Computed values

Within DFT-PBEsol, the band of the O-H stretch of OH bonded to B and Hf (mixed with the O-H stretch of weakly hydrogen-bonded OH bonded to Si; one mode per cell) at the reacting site after the step B-O-H* + HfCl4 → B-O-HfCl3* + HCl (earlier: BCl3 binds at O-H and loses Cl as HCl, then H2O replaces the grafted group's Cl with OH, releasing HCl (twice)) on SiO2(101) (α-cristobalite, 4.9 single silanols/nm²) (A_cell = 1.6 nm²) (remark: the product may have lower forms) is found to have an average interatomic distance in the bonds that stretch of 0.975 Å.